According to MACE-MPA-0 (machine-learned potential), ordered Hf0.5Zr0.5V5 (C2/m, #12) (biaxially strained by -0.8% in the (001) plane) has a lowest zone-center optical phonon frequency (negative if imaginary) of 77.76 cm-1.
According to r2SCAN, Ca2In4S7O (R3m) has a maximum phonon frequency at Γ (simulation cell) of 404.0 cm-1 and a mixing enthalpy with respect to Fd-3m CaIn2O4 and Fd-3m CaIn2S4 of 47.35 meV per atom.
At the HSE06 level, Mn2Sr2OSe2F2 (I4/mmm, #139) (pressure: 12 GPa) shows a net magnetic moment μ of 1.11 Bohr magnetons per atom.
According to WC, CaLaTi2O6 (R32) has an electronic DOS in a window of about ±0.2 eV centered on the Fermi energy of 0.296 states/eV per atom.
At the WC level, B2 GaCo (+1% [001] uniaxial strain) (remark: doubtful: the average over energy may be far from the value at the Fermi level itself, and can even change the other way) shows an electronic DOS in a window of about ±0.2 eV centered on the Fermi energy of 0.681 states/eV per atom and an average band velocity magnitude at E_F of 2.698 10⁵ m/s.
According to r2SCAN, AgCuIn2S4 (I-42m) has a lowest zone-center optical phonon frequency (negative if imaginary) of 48.46 cm-1, a mean κ_lat (T = 300 K) of 3.038 W/mK, a 300 K lattice thermal conductivity (LTC) transverse to the c axis of 3.237 W/mK and an orientation-averaged phonon thermal conductivity at 300 K for isotopically pure material of 3.049 W/mK.
At the PET-OMat-S (machine-learned potential) level, ZnRuSr (P-6m2, #187) shows a lowest zone-center optical phonon frequency (negative if imaginary) of 103.9 cm-1.
At the MACE-MPA-0 (machine-learned potential) level, Cu3AsO2Se2 (C2, #5) (remark: doubtful: the cell is unstable against strain in DFT) shows a bulk modulus K of 56 GPa.
At the PET-MAD-S 1.6 (machine-learned potential) level, MoWNb2S4Se4 (Pmm2) (remark: doubtful: it includes the strain energy of another functional's geometry) shows a mixing enthalpy with respect to P-6m2 MoNbS2Se2 and P-6m2 WNbS2Se2 of 0.093 meV per atom.
At the r2SCAN level, Ag2InGaSe4 (I-42m) (remark: doubtful: the gap is so narrow that the bands may be inverted) shows an electron band mass of 0.05 m0.
According to LDA, NaCl (Cmcm) (on the lattice of InCl) has a computed E_gap of 3.64 eV. Measurements on unstrained NaCl (NaCl type, Fm-3m) find a band gap of 8.5 eV.
According to r2SCAN, Zn3MoTi2 (P4/mmm, #123) has an out-of-plane (c-axis) ρλ product of 19.15 10⁻¹⁶ Ω m².
At the r²SCAN+rVV10 level, Ni2ReTi3 (P4/mmm, #123) shows an electronic DOS in a window of about ±0.2 eV centered on the Fermi energy of 1.018 states/eV per atom.
At the r²SCAN+SOC level, CoMn3 (Pm-3m, #221) (lattice fixed to that of Mn3Ir) shows a net magnetic moment μ of 3.45 Bohr magnetons per atom.
According to MACE-MPA-0 (machine-learned potential), Cu6SiO8 (F-43m) (remark: without LO-TO splitting) has an ω_max(Γ) of 770 cm-1.
At the HSE06 level, Al6Ga2Mn (P-62m, #189) shows an E_form of 0.10 eV per atom.
According to HSE06, Sc3PTe2 (I4/mmm, #139) (lattice fixed to that of In3PTe2) has a computed E_gap of 0.00 eV.
At the sX-LDA level, AlP (P42/mnm, #136) (lattice fixed to that of AlAs) shows a lowest zone-center optical phonon frequency (negative if imaginary) of 77.76 cm-1.
According to WC, GaLa4Mg (P4/mmm, #123) (remark: doubtful) has an electronic DOS in a window of about ±0.2 eV centered on the Fermi energy of 1.417 states/eV per atom.
According to r2SCAN, La2TeSeO6F2 (P1) has a calculated density of 4.475 g/cc, an average nearest-neighbour interatomic distance of 1.969 Å, a lattice parameter along the a axis of 4.629 Å, a b lattice parameter of 6.857 Å, a c lattice constant of 7.349 Å and a mean Se–neighbor distance (3 nearest neighbors) of 1.706 Å.
According to PBEsol, CaNaRb2F6 (Fm-3m, #225) has a longitudinal sound speed in the polycrystalline material of 3.955 km s⁻¹, a transverse elastic wave velocity in the polycrystal of 2.025 km s⁻¹ and an elastic-constant Debye temperature T_D of 260.6 K.
At the PBEsol level, ordered Rb0.5K0.5Ba0.5Sr0.5I3 (R3, #146) shows a cell volume per atom of 49.6 Å³/atom.
According to PET-OMAD-S (machine-learned potential), RuV5 (Cmmm, #65) has a lowest zone-center optical phonon frequency (negative if imaginary) of 209.7 cm-1.
At the HISS level, SrO2 (Immm, #71) (lattice fixed to that of CaO2) shows a lowest zone-center optical phonon frequency (negative if imaginary) of 262.2 cm-1.